First-principles data

(010) orthorhombic BaF2Fe2O7P2 surface (Pmmn), half a plane of Fe termination above O, from the bulk band edges by r2SCAN+U => E_vac − E_CBM 1.85 eV
(20-1) monoclinic Cr2S4V surface (C2/m), S termination above Cr, from the bulk band edges by r2SCAN => E_vac − E_CBM 4.60 eV
(100) monoclinic zinc diarsenide surface, ZnAs termination above 2 As, from the bulk band edges by r2SCAN => E_vac − E_CBM 3.95 eV
(100) orthorhombic CrS4Y2 surface (Pca21), S termination above 2 S, from the bulk band edges by HSE06 => E_vac − E_CBM 4.13 eV
Sr4PtZr3O12 (P-1), (010) surface, ending in O over O and Sr2PtZrO2, from the bulk band edges by HSE06 => E_vac − E_CBM 2.89 eV
Bi2O2(SO4) (C2/c), (110) surface, ending in O (out of 5 O) over O (out of OS), S (out of OS), 4 O (out of 5 O) and Bi, from the bulk band edges by HSE06 => E_vac − E_CBM 4.26 eV
(010) orthorhombic La2MgSe5Zn surface (Cmc21), Se termination above Se, from the bulk band edges by HSE06 => E_vac − E_CBM 4.48 eV
SrCaSi (Pnma), (101) surface, ending in SrSi over Sr, from the bulk band edges by r2SCAN => E_vac − E_CBM 2.26 eV
CdZn4Se5 (I-4m2), (001) surface, ending in half a plane of Zn over Se and Cd, from the bulk band edges by HSE06 => E_vac − E_CBM 3.75 eV
(001) monoclinic Ba3Ga3N5 surface (C2/c), half a plane of Ba termination above N, from the bulk band edges by HSE06 => E_vac − E_CBM -0.05 eV
(101) tetragonal CuOScSe surface (P4/nmm), Se termination above CuO, from the bulk band edges by r2SCAN => E_vac − E_CBM 4.01 eV
(211) cubic Au3Bi4Nd3 surface (I-43d), Bi termination above Nd, from the bulk band edges by r2SCAN+rVV10 (remark: 4f levels left out) => E_vac − E_CBM 3.68 eV
tetragonal germanium ditelluride (GeTe2) (I-42d), (001) face, half a plane of Ge termination above 2 Te, from the bulk band edges by HSE06 => E_vac − E_CBM 4.68 eV
LaGaTeO6 (P-31c), (10-12) surface, ending in 2 O over 2 O and GaTe, from the bulk band edges by HSE06 => E_vac − E_CBM 3.14 eV
C8H12Li2N2O13 (P21/m), (010) surface, ending in 2 H over C2HO2, from the bulk band edges by r2SCAN+rVV10 => E_vac − E_CBM 5.52 eV
triclinic samarium orthoborate (SmBO3) (P-1), (100) face, 2 O termination above Sm, from the bulk band edges by r2SCAN (remark: 4f levels left out) => E_vac − E_CBM 0.16 eV
(100) orthorhombic HgS4Zn3 surface (Pmn21), HgZnS2 termination above S, from the bulk band edges by r2SCAN => E_vac − E_CBM 4.28 eV
(111) orthorhombic Cu2O3Sr surface (Cmmm), O termination above Cu, from the bulk band edges by HSE06 => E_vac − E_CBM 2.24 eV
tetragonal strontium yttrium tantalate (Sr2YTaO6) (I4/m), (001) face, YTaO4 termination above O, from the bulk band edges by r2SCAN => E_vac − E_CBM 0.94 eV
(010) triclinic AuCoF6 surface (P-1), F termination above F and F, from the bulk band edges by HSE06 => E_vac − E_CBM 6.96 eV
(001) inverse spinel dizinc stannate surface (Imma), Zn termination above 2 O, from the bulk band edges by r2SCAN => E_vac − E_CBM 4.28 eV [expt.: Zn2SnO4 (Fd-3m): electron affinity 4.1 eV]
(10-10) caesium nitrate-II surface, O termination above O, O and 2 N, from the bulk band edges by r2SCAN => E_vac − E_CBM 2.35 eV
LiB6C (Amm2), (120) surface, ending in LiB over 2 B, from the bulk band edges by HSE06 => E_vac − E_CBM 3.50 eV
(012) monoclinic AsSbSe3 surface (P21/m), half a plane of Se termination above As, from the bulk band edges by r2SCAN+rVV10 => E_vac − E_CBM 5.19 eV